Simulation summary

ZrPbO$_{4}$ (I4$_{1}$/a) by PBEsol → bulk modulus 171 GPa
MgZnSeS (P1), on the lattice of MgCdSeS by PBEsol → calculated smallest direct gap 1.328 eV
Ca$_{2}$AsF (Pmmn) by PET-MAD-S 1.6 (machine-learned potential) (remark: without LO-TO splitting) → highest zone-center phonon 336 cm-1
La$_{3}$YBi$_{4}$ (Cmmm), +6.75% shear strain between [100] and [001] by r2SCAN (remark: without LO-TO splitting) → highest zone-center phonon 159 cm-1